Simulation summary

- orthorhombic dicobalt germanide (Pnma): DFT-PBEsol volume 11.1 Å³/atom
- tetragonal Ag-Ni compound Ag2Ni5 (I4/mmm): hybrid DFT (HSE06) (remark: doubtful: the cell isn't fully relaxed) volume 13.0 Å³/atom
- orthorhombic strontium lead titanium oxide SrPb3Ti4O12 (Amm2): DFT-PBEsol volume 12.4 Å³/atom
- trigonal calcium manganese fluoride CaMnF6 (P312): DFT-PBEsol volume 13.6 Å³/atom
- VMo2NbO8 (P2/m), -0.5% biaxial strain in the (100) plane: DFT (r2SCAN) volume 10.8 Å³/atom
- cubic BaSrFeSbO6 (F-43m): SevenNet-0 (machine-learned potential) volume 13.4 Å³/atom
- tetragonal rubidium barium platinum oxide Rb2BaPtO4 (I-4m2): DFT-PBEsol volume 18.2 Å³/atom
- orthorhombic Ni-Cu-Zn compound Ni3Cu2Zn3 (Immm): SevenNet-l3i5 (machine-learned potential) volume 12.0 Å³/atom
- Fe5Sn7 (I4mm): DFT-PBEsol volume 18.0 Å³/atom
- orthorhombic Ag2SiSeTe2 (Cmc21), ε_biax = +1.6% in the (100) plane: DFT-PBEsol volume 27.8 Å³/atom
- trigonal Zn4S2SeTe (P3m1), under uniaxial strain of -2% in the [0001] direction: SevenNet-0+D3(BJ) (machine-learned potential) volume 22.2 Å³/atom
- monoclinic Nb-Co-Rh compound Nb3Co2Rh (Cm), P = 12 GPa: PET-OMat-S (machine-learned potential) volume 14.1 Å³/atom